Calculated properties

Task: estimate the r2SCAN+D3(BJ) result for Bi<sub>2</sub>Se (P-3m1).
Answer: lattice constant a 4.332 Å, lattice constant c 17.54 Å, density 8.685 g/cm³, mean distance to the nearest neighbour 2.973 Å, shortest distance from Se to its first shell of neighbours 2.899 Å and longest distance from Se to its first shell of neighbours 3.088 Å

Q: What does optB88-vdW give for MoTaHf4Zr2Ge4 (I4mm)?
A: The density of states within about 0.4 eV of the Fermi level is 0.684 states/eV per atom.

Task: estimate the HSE06 result for Nb<sub>5</sub>Pb (Cmmm) (+0.5% (010) biaxial strain).
Answer: density of states within about 0.2 eV of the Fermi level 0.635 states/eV per atom, energy relative to the unstrained cell 0.781 meV/atom and mean in-plane stress, positive in tension 1.258 GPa

Task: estimate the PET-OMat-S (machine-learned potential) result for Sc<sub>3</sub>BiN (Pm-3m).
Answer: lowest optical phonon at the zone centre (negative if imaginary) 126.5 cm⁻¹

Q: What does HSE06 give for La<sub>4</sub>N<sub>2</sub>O<sub>3</sub> (C2/m) (+1.6% (001) biaxial strain)?
A: The calculated smallest direct gap is 2.887 eV, the energy relative to the unstrained cell is 4.148 meV/atom and the mean in-plane stress, positive in tension is 2.225 GPa.

Q: What does r2SCAN give for CoNi<sub>3</sub>Al<sub>2</sub> (Pmmm) (↑↑↓)?
A: The largest spin moment on one atom is 1.867 μB.

Q: What does PET-OMat-S (machine-learned potential) give for WCo<sub>7</sub> (Fm-3m)?
A: The longitudinal speed of sound in a polycrystal is 5.458 km/s, the transverse speed of sound in a polycrystal is 3.086 km/s and the elastic Debye temperature is 455.2 K.

Q: What does HSE06 give for Pt<sub>4</sub>AgPdPb<sub>2</sub> (C2/m) (using the Pt<sub>4</sub>AgPdGe<sub>2</sub> cell parameters)?
A: The density of states within about 0.2 eV of the Fermi level is 0.260 states/eV per atom.

Q: What does r2SCAN give for ordered Hg<sub>0.125</sub>Cd<sub>0.375</sub>Zn<sub>0.5</sub>Te (R3m) ([0001]–[1-100] shear strain: +3.6%)?
A: The calculated band gap is 0.90 eV.

Q: What does LDA give for α-yttrium fluorosulfide?
A: The bulk modulus is 126 GPa.

Q: What does PBEsol give for double perovskite NaLa<sub>2</sub>TaO<sub>6</sub> (+0.8% (100) biaxial strain) (remark: doubtful)?
A: The electron effective mass is 2.36 m_e.

Q: What does rVV10 give for C4H8N2S3 (P21) (at 3 GPa)?
A: The volume is 9.8 Å³/atom.